MgSe2Zn (Pmn2_1, No. 31), T/K = 300 | r2SCAN+rVV10 | Λ_median of heat-carrying phonons: 110 nm | median group velocity of heat-carrying phonons: 2.2 km s⁻¹ | κ-weighted median phonon relaxation time: 47 ps